Calculated properties

RuPd<sub>2</sub>NiGe<sub>2</sub> (space group #115), +1% axial strain in the [001] direction
functional: SOGGA
volume: 14.0 Å³/atom

BaGaN (space group P4/nmm)
functional: GGA-PBEsol
remark: doubtful: the cell is unstable against strain in DFT
c<sub>11</sub>: 72.58 GPa
c<sub>12</sub>: 19.19 GPa
c<sub>13</sub>: 35.33 GPa
c<sub>33</sub>: 137.1 GPa
c<sub>44</sub>: -32.52 GPa

ordered Sc<sub>0.25</sub>In<sub>0.5</sub>Al<sub>0.25</sub>N (space group #38), at 12 gigapascals
functional: PET-MAD-S 1.6 (machine-learned potential)
lattice thermal conductivity at 300 K, averaged over x, y and z: 59.55 W/(m K)
average κ<sub>L</sub> at 300 K (isotopically pure): 59.96 W/(m K)

V3Ta5 (space group P4/mmm)
functional: HSE
remark: without LO-TO splitting
ω<sub>max</sub>(Γ): 229 cm^-1

ordered PbGe<sub>0.5</sub>Si<sub>0.5</sub>S<sub>4</sub> (space group #12)
functional: optB86b-vdW
remark: doubtful: it includes the strain energy of another functional's geometry
ΔE<sub>f</sub>: -0.16 eV/atom

Sc<sub>2</sub>RuPt (space group #123)
functional: PET-OMAD-S (machine-learned potential)
remark: without LO-TO splitting
ω<sub>max</sub>(Γ): 336 cm^-1

Heusler HfPd<sub>2</sub>Sn (space group #225), (001)-plane biaxial strain: +0.8%
functional: DFT-LDA
volume: 16.8 Å³/atom

Zr2CoNi (space group P21/m), +1% biaxial strain in the (001) plane, other dimensions held
functional: r²SCAN
remark: without LO-TO splitting
ω<sub>max</sub>(Γ): 209 cm^-1

CrAu<sub>4</sub> (space group #12), (001)-plane biaxial strain: +3%
functional: GGA-PBEsol
calculated E<sub>gap</sub>: 0.00 eV

WOI<sub>4</sub> (space group #87)
functional: HSE12+SOC
remark: doubtful: the gap is so narrow that the bands may be crossed or inverted
calculated E<sub>g</sub>^dir: 0.034 eV

Ti<sub>5</sub>NbAl<sub>2</sub>C<sub>4</sub> (space group #156)
functional: SevenNet-l3i5 (machine-learned potential)
volume: 12.9 Å³/atom

ordered MgS<sub>0.5</sub>Se<sub>0.5</sub> (space group #115), (100)-plane biaxial strain: +0.5%
functional: rSCAN
volume: 24.4 Å³/atom